Calculated properties

Mn9Fe [C2/m]; r2SCAN; volume: 14.1 Å^3/atom
CrB2C2 [Pnnm]; r2SCAN; bulk modulus K: 202 GPa
CaSi2Sb [P-1], no spin; r2SCAN; volume: 26.1 Å^3/atom
V2GaSn [P4/nmm]; r2SCAN; volume: 16.7 Å^3/atom
OsTcTe4 [P21/c], double counting: fixed, kelvin: 600; PBEsol+DMFT at 600 K with a fixed double counting; magnetic-ion character at the poorer band edge in DMFT, set to 0 if gapless or if a wide band determines the gap: 0.00 %
Mg3O2Se [P4/mmm]; r2SCAN+rVV10; crystallographic density Dx: 3.70 g/cm3; energy relative to the most stable decomposition products: 67 meV atom⁻¹; cohesive energy per atom: 4.75 eV/atom
Mg9CoPd2Au6 [P-31m]; r2SCAN; shear elastic modulus: 35 GPa; elastic modulus: 92 GPa
Hf2ZrNi9 [R-3m], (0001) surface, no spin; r2SCAN; vacuum work function: 4.60 eV